Simulation summary

IrPtSi$_{2}$ in Pmc2$_{1}$, 3 + 3 superlattice / r²SCAN / mean density of states in a window of roughly ±0.4 eV centred on E$_{F}$ 0.201 states/eV per atom